Simulation summary

crystal	space group	functional	result
Sc2Ti2Ge2N	I4/mmm	r2SCAN	V$_{zz}$ at the N nucleus 2.73 ×10²¹ V/m²; N quadrupolar asymmetry parameter η$_{Q}$ 0.06; magnitude of the N quadrupole coupling constant 1.35 MHz; max. NQR freq. (N) 1.03 MHz
KZnNpO5	#15	r2SCAN	V$_{zz}$ at the K nucleus 3.31 ×10²¹ V/m²; K quadrupolar asymmetry parameter η$_{Q}$ 0.36; magnitude of the K quadrupole coupling constant 4.83 MHz; max. NQR freq. (K) 2.47 MHz; V$_{zz}$ at the Zn nucleus 1.73 ×10²¹ V/m²; Zn quadrupolar asymmetry parameter η$_{Q}$ 0.48
In$_{3}$Y$_{9}$N$_{2}$	P-3m1, no. 164	r2SCAN	V$_{zz}$ at the N nucleus 0.01 ×10²¹ V/m²
Y2MgIr2	Immm	r2SCAN	V$_{zz}$ at the Y nucleus -6.25 ×10²¹ V/m²; Y quadrupolar asymmetry parameter η$_{Q}$ 0.24; V$_{zz}$ at the Mg nucleus 3.46 ×10²¹ V/m²; Mg quadrupolar asymmetry parameter η$_{Q}$ 0.53; magnitude of the Mg quadrupole coupling constant 16.7 MHz; max. NQR freq. (Mg) 4.76 MHz
InNi$_{4}$La$_{2}$Ge$_{3}$	P-4m2, no. 115	r2SCAN	V$_{zz}$ at the La nucleus 5.90 ×10²¹ V/m²; La quadrupolar asymmetry parameter η$_{Q}$ 0.52; magnitude of the La quadrupole coupling constant 29.4 MHz; max. NQR freq. (La) 6.12 MHz; V$_{zz}$ at the In nucleus -10.3 ×10²¹ V/m²; In quadrupolar asymmetry parameter η$_{Q}$ 0.00
TiV$_{3}$Sb$_{2}$P$_{6}$O$_{24}$	P1, no. 1	r2SCAN+U	V$_{zz}$ at the Ti nucleus 7.14 ×10²¹ V/m²; Ti quadrupolar asymmetry parameter η$_{Q}$ 0.46; magnitude of the Ti quadrupole coupling constant 42.7 MHz; max. NQR freq. (Ti) 8.95 MHz
Ga$_{6}$InAg$_{2}$	C2/m, no. 12	r2SCAN	V$_{zz}$ at the Ag nucleus -6.17 ×10²¹ V/m²; Ag quadrupolar asymmetry parameter η$_{Q}$ 0.40; V$_{zz}$ at the In nucleus 13.4 ×10²¹ V/m²; In quadrupolar asymmetry parameter η$_{Q}$ 0.40; magnitude of the In quadrupole coupling constant 249 MHz; max. NQR freq. (In) 41.0 MHz
Nb$_{6}$LaKCl$_{18}$	R3, no. 146	r2SCAN+rVV10	V$_{zz}$ at the K nucleus 0.43 ×10²¹ V/m²; K quadrupolar asymmetry parameter η$_{Q}$ 0.00; magnitude of the K quadrupole coupling constant 0.622 MHz; max. NQR freq. (K) 0.311 MHz; V$_{zz}$ at the La nucleus -0.63 ×10²¹ V/m²; La quadrupolar asymmetry parameter η$_{Q}$ 0.00
InPd$_{6}$As	P4/mmm, no. 123	r2SCAN	V$_{zz}$ at the In nucleus 1.48 ×10²¹ V/m²; In quadrupolar asymmetry parameter η$_{Q}$ 0.00; magnitude of the In quadrupole coupling constant 27.7 MHz; max. NQR freq. (In) 4.62 MHz; V$_{zz}$ at the As nucleus -0.92 ×10²¹ V/m²; As quadrupolar asymmetry parameter η$_{Q}$ 0.00
Ti$_{4}$SrBa$_{3}$O$_{12}$	I4mm, no. 107	r2SCAN	V$_{zz}$ at the Sr nucleus 0.36 ×10²¹ V/m²; Sr quadrupolar asymmetry parameter η$_{Q}$ 0.00; magnitude of the Sr quadrupole coupling constant 2.67 MHz; max. NQR freq. (Sr) 0.445 MHz; V$_{zz}$ at the Ti nucleus 1.55 ×10²¹ V/m²; Ti quadrupolar asymmetry parameter η$_{Q}$ 0.24
Ce$_{2}$CaRb$_{3}$Se$_{6}$	C2/m, no. 12	r2SCAN+rVV10	V$_{zz}$ at the Ca nucleus 0.79 ×10²¹ V/m²; Ca quadrupolar asymmetry parameter η$_{Q}$ 0.11; magnitude of the Ca quadrupole coupling constant 0.784 MHz; max. NQR freq. (Ca) 0.168 MHz
β-YSF	-	r2SCAN	V$_{zz}$ at the S nucleus 0.87 ×10²¹ V/m²; S quadrupolar asymmetry parameter η$_{Q}$ 0.00; magnitude of the S quadrupole coupling constant 1.46 MHz; max. NQR freq. (S) 0.732 MHz
Pd3Te2	Ibam	r2SCAN	V$_{zz}$ at the Te nucleus -6.49 ×10²¹ V/m²; Te quadrupolar asymmetry parameter η$_{Q}$ 0.70
Cu$_{2}$Si	C2/m, no. 12	r2SCAN	V$_{zz}$ at the Si nucleus -2.57 ×10²¹ V/m²; Si quadrupolar asymmetry parameter η$_{Q}$ 0.23
Ru$_{2}$NiLa$_{2}$	Immm, no. 71	r2SCAN	V$_{zz}$ at the La nucleus -11.2 ×10²¹ V/m²; La quadrupolar asymmetry parameter η$_{Q}$ 0.76; magnitude of the La quadrupole coupling constant 55.8 MHz; max. NQR freq. (La) 11.2 MHz; V$_{zz}$ at the Ni nucleus 3.27 ×10²¹ V/m²; Ni quadrupolar asymmetry parameter η$_{Q}$ 0.76
C$_{6}$H$_{4}$ClIO	P2$_{1}$/c, no. 14	r2SCAN+rVV10	V$_{zz}$ at the O nucleus 14.3 ×10²¹ V/m²; O quadrupolar asymmetry parameter η$_{Q}$ 0.80; magnitude of the O quadrupole coupling constant 8.88 MHz; max. NQR freq. (O) 2.43 MHz; V$_{zz}$ at the I nucleus 115 ×10²¹ V/m²; I quadrupolar asymmetry parameter η$_{Q}$ 0.08